DFT (LDA) gives a neutral H interstitial defect (H(i)) in hieratite (F6K2Si) (36-atom cell) a total magnetic moment per cell of 1 μB and a largest single-site spin moment (m_max) of 0.737 μB.

LAK gives a neutral Mg antisite on the Li site (MgLi) (site 1 of 5) in ordered Li2MgSi0.5Sn0.5 (Cmm2) (32-atom cell) (remark: doubtful) a total magnetic moment per cell of 0.481 μB and a largest single-site spin moment (m_max) of 0.016 μB.

DFT-PBE gives a N dopant on an O site (NO) (site 3 of 4) in orthorhombic LaO4Ta (1 in 16) a total magnetic moment per cell of 1 μB and a largest single-site spin moment (m_max) of 0.566 μB.

WC predicts that Nb substituting for Ti in ZrTiO4 (P21) (1 in 4) has a total magnetic moment per cell of 1 μB and a largest single-site spin moment (m_max) of 0.292 μB.

DFT-PBEsol predicts that a N dopant on an O site (NO) in Ba2LaO6Ta (R-3) (8.33% N) has a total magnetic moment per cell of 0.998 μB and a largest single-site spin moment (m_max) of 0.499 μB.

DFT-PBEsol predicts that a neutral Lu vacancy in KLuF4 (R-3m) (24-atom cell) has a total magnetic moment per cell of 1.001 μB and a largest single-site spin moment (m_max) of 0.530 μB.

DFT-PBEsol gives a F dopant on an O site (FO) (next to 4 Y) in O6ScY3 (P3m1) (1 in 18) (remark: doubtful: the moment doesn't fit the electron count, so bands are partly filled on this k-mesh) a total magnetic moment per cell of 0.750 μB and a largest single-site spin moment (m_max) of 0.090 μB.

DFT-PBE predicts that a neutral As vacancy (VAs) (site 1 of 4) in ordered AlP0.2As0.8 (R3m) (40-atom cell) (remark: doubtful: the moment doesn't fit the electron count, so bands are partly filled on this k-mesh) has a total magnetic moment per cell of 0.778 μB and a largest single-site spin moment (m_max) of 0.044 μB.

DFT (r2SCAN) gives Hf substituting for In (site 2 of 2) in InAl2P3 (Cm) (1 in 6) (remark: doubtful) a total magnetic moment per cell of 1 μB and a largest single-site spin moment (m_max) of 0.380 μB.

DFT-PBE gives a Zn dopant on a Li site (ZnLi) in LiNbO6W (R3) (1 in 4) (remark: doubtful) a total magnetic moment per cell of 0.307 μB and a largest single-site spin moment (m_max) of 0.058 μB.

DFT (LDA) predicts that Au substituting for Hg in MgHgIn4S8 (F-43m) (1 in 4) (remark: doubtful: the moment doesn't fit the electron count, so bands are partly filled on this k-mesh) has a total magnetic moment per cell of 0.514 μB and a largest single-site spin moment (m_max) of 0.086 μB.

AM05 gives a Hf dopant on a Ta site (HfTa) in O5Ta2 (Pmmn) (25% Hf) (remark: doubtful: the moment doesn't fit the electron count, so bands are partly filled on this k-mesh) a total magnetic moment per cell of 0.507 μB and a largest single-site spin moment (m_max) of 0.170 μB.

DFT-PBEsol predicts that a Zr dopant on a Ta site (ZrTa) in ordered LiTa0.5Nb0.5O3 (R3) (1 in 4) has a total magnetic moment per cell of 0.999 μB and a largest single-site spin moment (m_max) of 0.082 μB.

hybrid DFT (HSE06) gives a F dopant on an O site (FO) in CaHgOS (P63mc) (under +1.6% of biaxial strain in the (0001) plane (on the ordered crystal's own axes), 25% F) (remark: doubtful) a total magnetic moment per cell of 0.118 μB and a largest single-site spin moment (m_max) of 0.014 μB.

DFT-PBEsol gives an Er dopant on a Hf site (ErHf) in HfO4Sn (P-421m) (1 in 4) a total magnetic moment per cell of 4 μB and a largest single-site spin moment (m_max) of 3.103 μB.

PBE+D3(BJ) predicts that P substituting for Se in Ga2TeSe (P63mc) (1 in 8) (remark: doubtful: the moment doesn't fit the electron count, so bands are partly filled on this k-mesh) has a total magnetic moment per cell of 0.556 μB and a largest single-site spin moment (m_max) of 0.048 μB.

PBE+D3(BJ) gives Fe substituting for Si in SiSe2 (C2/c) (1 in 12) a total magnetic moment per cell of 3.998 μB and a largest single-site spin moment (m_max) of 2.968 μB.

PBE+D3(BJ) gives a neutral Bi vacancy (VBi) in demicheleite-(Cl) (BiClS) (24-atom cell) a total magnetic moment per cell of 1 μB and a largest single-site spin moment (m_max) of 0.133 μB.

DFT-PBE predicts that an O dopant on a F site (OF) (site 1 of 3) in Ag2F5Na3 (Immm) (10% O) has a total magnetic moment per cell of 0.998 μB and a largest single-site spin moment (m_max) of 0.266 μB.

DFT-PBEsol gives a neutral Ge vacancy in HfTiGe2O8 (Immm) (36-atom cell) (remark: doubtful: the moment doesn't fit the electron count, so bands are partly filled on this k-mesh) a total magnetic moment per cell of 3.777 μB and a largest single-site spin moment (m_max) of 0.734 μB.

DFT-PBE predicts that a Mn dopant on a Co site (MnCo) in P2-CoNaO2 (P63/mmc) (1 in 8) (remark: doubtful) has a total magnetic moment per cell of 2.009 μB.

AM05 gives a Sb dopant on a Hg site (SbHg) in stannite Cu2HgSiTe4 (I-42m) (1 in 4) (remark: doubtful) a total magnetic moment per cell of 0.330 μB and a largest single-site spin moment (m_max) of 0.152 μB.

DFT-PBEsol gives a Se dopant on an As site (SeAs) in ordered KMgSb0.5As0.5 (C2/c) (1 in 4) (remark: doubtful) a total magnetic moment per cell of 0.222 μB and a largest single-site spin moment (m_max) of 0.008 μB.

PBE+D3 gives a neutral C self-interstitial (C(i)) in C6Si5Sn (P3m1) (36-atom cell) a total magnetic moment per cell of 2 μB and a largest single-site spin moment (m_max) of 0.750 μB.

RPBE predicts that a Ga dopant on a Si site (GaSi) in GeO6Si2 (C2) (1 in 8) has a total magnetic moment per cell of 0.999 μB and a largest single-site spin moment (m_max) of 0.153 μB.

DFT (LDA) predicts that a neutral Sn vacancy (VSn) (site 3 of 3) in Hf2N8Sn3Zr (P1) (28-atom cell) (remark: doubtful: the moment doesn't fit the electron count, so bands are partly filled on this k-mesh) has a total magnetic moment per cell of 2.723 μB and a largest single-site spin moment (m_max) of 0.438 μB.

DFT (r2SCAN) predicts that Se substituting for Cl in α-BeCl2 (Ibam) (25% Se) has a total magnetic moment per cell of 1 μB and a largest single-site spin moment (m_max) of 0.382 μB.

optB86b-vdW predicts that a neutral W vacancy (VW) (next to 6 S) in ordered W0.5Mo0.5S1.25Se0.75 (P3m1) (48-atom cell) (remark: doubtful) has a total magnetic moment per cell of 0.078 μB.

DFT-PBEsol gives a Bi dopant on a Te site (BiTe) in ordered CdSe0.5Te0.5 (P3m1) (1 in 9) (remark: doubtful) a total magnetic moment per cell of 0.254 μB and a largest single-site spin moment (m_max) of 0.057 μB.

DFT-PBEsol gives a neutral O vacancy (VO) (site 4 of 4) in NO2SrTa (C2/m) (40-atom cell) (remark: doubtful: the moment doesn't fit the electron count, so bands are partly filled on this k-mesh) a total magnetic moment per cell of 0.814 μB and a largest single-site spin moment (m_max) of 0.049 μB.

DFT (LDA) gives a neutral O interstitial in ZnSiO3 (C2/m) (30-atom cell) a total magnetic moment per cell of 2 μB and a largest single-site spin moment (m_max) of 0.995 μB.

PBE+D3(BJ) predicts that a P dopant on a S site (PS) (site 1 of 3) in ordered Hf0.5Zr0.5S1.5Se0.5 (P3m1) (1 in 12) (remark: doubtful) has a total magnetic moment per cell of 0.203 μB and a largest single-site spin moment (m_max) of 0.027 μB.